Computed values

Within SevenNet-l3i5 (machine-learned potential), PbCd₃Se₂S₂ (P1) (ordered Cm structure with 54% unlike-atom pairs) is found to have a ΔE relative to the Cm ordered structure (64% unlike pairs) of 16.21 meV atom⁻¹.